1. ordered MnIr2Ga0.5Al0.5 in P4/mmm: DFT-PBEsol lattice constant a 4.243 angstrom, lattice parameter c 6.005 angstrom, density ρ 14.98 g/cm3, average distance from each atom to its closest neighbor 2.595 angstrom
2. TiMo2TaSi4 in Pmm2, -2.4% biaxial strain in the (100) plane: DFT-r2SCAN lattice constant a 3.208 angstrom, cell length b 7.767 angstrom, lattice parameter c 4.670 angstrom, density ρ 7.607 g/cm3, average distance from each atom to its closest neighbor 2.576 angstrom, shortest center-to-vertex distance in the Si coordination polyhedron 2.562 angstrom
3. Y3MnAl3SiGe in P-6, spin-unpolarized: DFT-PBEsol lattice constant a 6.816 angstrom, lattice parameter c 4.188 angstrom, density ρ 4.960 g/cm3, average distance from each atom to its closest neighbor 2.695 angstrom
4. Ge2SeTe in Pmn21: r²SCAN+rVV10 lattice constant a 3.971 angstrom, cell length b 11.31 angstrom, lattice parameter c 4.640 angstrom, density ρ 5.606 g/cm3, average distance from each atom to its closest neighbor 2.640 angstrom